Calculated properties

[r2SCAN] Si, O interstitial paired with the O interstitial, charge 0, Cs symmetry, local vibrational mode: the 4th highest of 4: ¹⁶O → ¹⁸O isotope shift of the harmonic frequency (both defect O atoms substituted) = -7.4 1/cm
[r2SCAN] α-Al₂O₃ (No. 167), Zr incorporated on the Al sublattice paired with C incorporated on the Al sublattice, charge +2, C3 symmetry, local vibrational mode: the highest of 2, 2-fold degenerate (remark: its lab check passed, but had no case like this): change in harmonic wavenumber when the defect's carbon-12 atom is replaced by carbon-13 = -41.0 1/cm
[r2SCAN] ZnGaInO₄ (No. 10), Zn on the Ga site paired with Si incorporated on the Ga sublattice, Ga and Zn ordered in rows, charge 0, C1 symmetry, local vibrational mode: the highest of 4 (remark: its lab check passed, but had no case like this): change in harmonic wavenumber when the defect's silicon-28 atom is replaced by silicon-30 = -13.6 1/cm, change in harmonic vibrational frequency on ¹⁸O labelling of one ¹⁶O lying 1.63 Å from the Si of the defect = -14.9 1/cm
[r2SCAN] α-quartz SiO₂ (No. 154), N interstitial, charge +1, C1 symmetry, local vibrational mode: the only one, mainly a stretch of O-N (remark: its lab check passed, but had no case like this): harmonic ¹⁴N → ¹⁵N isotope shift for the defect N atom = -28.0 1/cm, change in harmonic vibrational frequency on ¹⁸O labelling of one ¹⁶O lying 1.21 Å from the N of the defect = -42.5 1/cm
[r2SCAN] monoclinic HfO₂ (No. 14), N incorporated on the O sublattice paired with Ba incorporated on the Hf sublattice, charge +2, at a 3-fold site of O, C1 symmetry, local vibrational mode: the 2nd highest of 2, an asymmetric O-N-O stretch (remark: its lab check passed, but had no case like this): harmonic ¹⁴N → ¹⁵N isotope shift for the defect N atom = -14.4 1/cm, change in harmonic vibrational frequency on ¹⁸O labelling of one ¹⁶O lying 1.39 Å from the N of the defect = -14.2 1/cm
[r2SCAN] beta-Si₃N₄ (No. 176), Si on the N site paired with Mg incorporated on the Si sublattice, charge -2, C1 but nearly Cs symmetry, local vibrational mode: the 4th highest of 4 found about its light atoms, mostly of atoms other than the defect's Mg, in a phonon gap (remark: its lab check passed, but had no case like this; further local modes may be missing): change in harmonic vibrational wavenumber when magnesium-26 replaces magnesium-24 in the defect center = -0.8 1/cm
[r2SCAN] wurtzite GaN (P63mc), Li on Ga's site, charge 0, Cs but nearly C3v symmetry, local vibrational mode: the 5th highest of 5, in a phonon gap (remark: its lab check passed, but had no case like this): Δω_harm (⁷Li → ⁶Li at the defect) = 14.2 1/cm, harmonic ¹⁴N → ¹⁵N isotope shift for an N atom 1.99 Å from the defect Li atom = -1.7 1/cm
[r2SCAN] diamond (C), H interstitial paired with a C interstitial, charge -1, Cs symmetry, local vibrational mode: the 3rd highest of 7 found about its light atoms, a bend or wag of H across its bond to C: change in harmonic wavenumber when the defect's carbon-12 atom is replaced by carbon-13 = -6.6 1/cm, harmonic frequency shift on substituting ¹³C for ¹²C at a neighbouring site 1.31 Å from the defect C atom = -8.2 1/cm
[r2SCAN] Cu2O (Pn-3m), N on O's site next to N on O's site, charge -1, D2d symmetry, local vibrational mode: the 3rd highest of 3, shared by the defect's N and N, 2-fold degenerate (remark: its lab check passed, but had no case like this; a nearby empty level may soften the modes too much): ¹⁴N → ¹⁵N isotope shift of the harmonic frequency with both defect N atoms substituted = -17.1 1/cm
[r2SCAN] 4H-SiC, Si on the C site paired with Cl incorporated on the C sublattice, 4H polytype, charge +1, Cs symmetry, local vibrational mode: the 2nd highest of 3, in a phonon gap (remark: its lab check passed, but had no case like this; the structure may be metastable in r2SCAN): change in harmonic wavenumber when the defect's silicon-28 atom is replaced by silicon-30 = -10.1 1/cm
[r2SCAN] diamond-cubic Ge (Fd-3m), N on Ge's site next to Si on Ge's site, at the measured lattice, charge 0, Cs symmetry, local vibrational mode: the 4th highest of 5: harmonic ¹⁴N → ¹⁵N isotope shift for the defect N atom = -0.8 1/cm, change in harmonic wavenumber when the defect's silicon-28 atom is replaced by silicon-30 = -8.0 1/cm
[r2SCAN] beta-Ga2O3 (C2/m), interstitial C, charge +4, Cs symmetry, local vibrational mode: the 4th highest of 4 found about its light atoms (remark: its lab check passed, but had no case like this; further local modes may be missing; may lie within the host's longitudinal optical band): change in harmonic wavenumber when the defect's carbon-12 atom is replaced by carbon-13 = -23.3 1/cm
[r2SCAN] rutile SnO₂ (No. 136), C incorporated on the O sublattice, charge +2, C1 symmetry, local vibrational mode: the highest of 3, mainly a stretch of O-C (remark: its lab check passed, but had no case like this): change in harmonic wavenumber when the defect's carbon-12 atom is replaced by carbon-13 = -35.0 1/cm, change in harmonic vibrational frequency on ¹⁸O labelling of one ¹⁶O lying 1.27 Å from the C of the defect = -26.2 1/cm
[r2SCAN] h-BN (No. 194), H interstitial paired with the H interstitial, at the measured lattice, charge 0, nearly C2h symmetry, local vibrational mode: the only one, mainly a stretch of H-H: isotope shift of the harmonic frequency on replacing both H atoms of the defect with D = -1303.5 1/cm, ν(H)/ν(D) (harmonic, H → D at both defect H atoms) = 1.414
[r2SCAN] bixbyite Y₂O₃, N incorporated on the O sublattice paired with Ge incorporated on the Y sublattice, charge +4, C1 symmetry, local vibrational mode: the 4th highest of 4 found about its light atoms (remark: its lab check passed, but had no case like this; may lie within the host's longitudinal optical band): harmonic ¹⁴N → ¹⁵N isotope shift for the defect N atom = -14.3 1/cm
[r2SCAN] hexagonal La2O3 (P-3m1), N on O's site next to interstitial H, charge 0, at a 6-fold site of O, C3v symmetry, local vibrational mode: the 2nd highest of 2, a bend or wag of H across its bond to N, 2-fold degenerate: H→D isotope shift of the defect's harmonic vibrational frequency = -227.5 1/cm, ratio of harmonic wavenumbers before and after replacing the H atom in the defect with deuterium = 1.393
[r2SCAN] monoclinic ZrO2 (P21/c), Nb on Zr's site next to Si on Zr's site, charge -1, C1 symmetry, local vibrational mode: the highest of 2, mainly a stretch of O-Si (remark: its lab check passed, but had no case like this): change in harmonic wavenumber when the defect's silicon-28 atom is replaced by silicon-30 = -5.5 1/cm, change in harmonic vibrational frequency on ¹⁸O labelling of one ¹⁶O lying 1.64 Å from the Si of the defect = -37.9 1/cm
[r2SCAN] zinc-blende SiGe, H interstitial paired with B incorporated on the Ge sublattice, an ordered alloy, charge 0, C3v symmetry, local vibrational mode: the 3rd highest of 6: isotopic shift Δν in the harmonic approximation (¹⁰B relative to ¹¹B at the B atom of the defect) = 20.1 1/cm
[r2SCAN] wurtzite AlN (P63mc), interstitial H, charge +1, C3v symmetry, local vibrational mode: the only one, mainly a stretch of N-H: H→D isotope shift of the defect's harmonic vibrational frequency = -972.4 1/cm, ratio of harmonic wavenumbers before and after replacing the H atom in the defect with deuterium = 1.375, harmonic ¹⁴N → ¹⁵N isotope shift for an N atom 1.01 Å from the defect H atom = -6.6 1/cm
[r2SCAN] ZrHfO₄ (No. 7), H interstitial paired with Sc incorporated on the Hf sublattice, polar orthorhombic phase, Hf and Zr in alternate (001) planes, charge +1, C1 symmetry, local vibrational mode: the 3rd highest of 3, a bend or wag of H across its bond to O (remark: may lie within the host's longitudinal optical band): change in harmonic vibrational frequency on ¹⁸O labelling of one ¹⁶O lying 0.98 Å from the H of the defect = -2.3 1/cm